Task: estimate the rev-vdW-DF2 result for cyclic CH2CH2CH2CH2CH adsorbed on Si-terminated Mo5Si3(110).
Answer: sum of net atomic Bader charges over the adsorbate -0.59 e, ΔΦ upon adsorption (1 adsorbate per 1.01 nm²) -0.49 eV and highest harmonic wavenumber of the adsorbate 2994 cm^-1

Q: What does rev-vdW-DF2 give for SiH4 adsorbed on the I-precovered Si-terminated C54-TiSi2(111) surface (5.9 I/nm²) (1.36 nm² surface supercell) (remark: the layer has a lower arrangement that the search missed)?
A: The sum of net atomic Bader charges over the adsorbate is -0.02 e, the Δφ on adsorption is 0.00 eV and the highest harmonic wavenumber of the adsorbate is 2181 cm^-1.

Task: estimate the r2SCAN+rVV10 result for PH3 on GaN(0001) carrying F at a 3:4 ratio to the top Ga atoms (molecular adsorption, coverage 0.95 nm⁻²) (remark: the slab has an unscreened polarization field; a bond of the surface opens).
Answer: adsorbate charge state from Bader charge analysis (net charge, electron gain negative) 0.40 e and adsorption-induced change in vacuum level, ΔE_vac -0.29 eV

Task: estimate the rev-vdW-DF2 result for Ni(cyclo[CCHCHCHCH])(CH2CHCH2) adsorbed on Al-terminated Ni2Al3(10-11) (remark: an adsorbate's ring lies on the surface, and has nearly left its metal).
Answer: sum of net atomic Bader charges over the adsorbate -2.87 e, ΔΦ upon adsorption (1 adsorbate per 1.21 nm²) 0.05 eV and highest harmonic wavenumber of the adsorbate 3125 cm^-1

Task: estimate the rev-vdW-DF2 result for Ta(CH3)3Cl2 adsorbed on silicon-terminated TaSi2(10-12) after deposition of 11.8 at./nm² of silicon (1.53 nm² surface supercell).
Answer: sum of net atomic Bader charges over the adsorbate -0.18 e, Δφ on adsorption 0.03 eV and highest harmonic wavenumber of the adsorbate 3026 cm^-1

Task: estimate the rev-vdW-DF2 result for SiH3SiHSiH3 adsorbed on Si-terminated IrSi(011) (axes b < a < c) with 5.1 F per nm² adsorbed beforehand (1.57 nm² surface supercell) (remark: a bond is so stretched that an adsorbate may be little more than its pieces; an adsorbed state may be short-lived).
Answer: sum of net atomic Bader charges over the adsorbate 1.06 e, Δφ on adsorption -0.70 eV and highest harmonic wavenumber of the adsorbate 2193 cm^-1

Q: What does rev-vdW-DF2 give for HCl on Al/Ir-terminated IrAl(110) in the presence of preadsorbed chlorine (7.8 × 10¹⁴ atoms/cm²) (1.02 nm² surface supercell)?
A: The sum of net atomic Bader charges over the adsorbate is -0.01 e, the Δφ on adsorption is 0.35 eV and the highest harmonic wavenumber of the adsorbate is 2740 cm^-1.

Q: What does rev-vdW-DF2 give for WF6/N(CH3)2-covered tetragonal WSi2(112) (Si-terminated, 3.2 N(CH3)2/nm²) (1.24 nm² surface supercell)?
A: The sum of net atomic Bader charges over the adsorbate is -1.48 e, the Δφ on adsorption is 0.67 eV and the highest harmonic wavenumber of the adsorbate is 655 cm^-1.